{"formula": "barium titanium technetium oxide (Ba3TiTc2O9)", "sg": "Amm2, orthorhombic", "xc": "r2SCAN+U", "lead of parallel spins with both orders on one structure [meV per magnetic atom]": -404.8, "change of the lead of parallel spins for each 1% more volume [meV per magnetic atom]": 9.96, "excess volume of parallel spins over the opposed order [%]": 1.01, "size of the moments with parallel spins over that in the opposed order": 1.04}
{"formula": "potassium copper manganese selenide (KCuMn3Se4)", "sg": "Cmme, orthorhombic", "xc": "r²SCAN", "lead of parallel spins with both orders on one structure [meV per magnetic atom]": -421.1, "change of the lead of parallel spins for each 1% more volume [meV per magnetic atom]": 6.36, "size of the moments with parallel spins over that in the opposed order": 1.06}
{"formula": "VO2", "sg": "Pca21", "xc": "r2SCAN+U", "lead of parallel spins with both orders on one structure [meV per magnetic atom]": 20.9, "change of the lead of parallel spins for each 1% more volume [meV per magnetic atom]": -0.38, "excess volume of parallel spins over the opposed order [%]": -0.09, "size of the moments with parallel spins over that in the opposed order": 1.06}
{"formula": "zirconium tantalum cobalt hydride (ZrTaCo2H6)", "sg": "Amm2, orthorhombic", "xc": "r²SCAN", "lead of parallel spins with both orders on one structure [meV per magnetic atom]": -27.4, "change of the lead of parallel spins for each 1% more volume [meV per magnetic atom]": -1.33, "size of the moments with parallel spins over that in the opposed order": 0.94, "excess volume of parallel spins over the opposed order [%]": -0.32}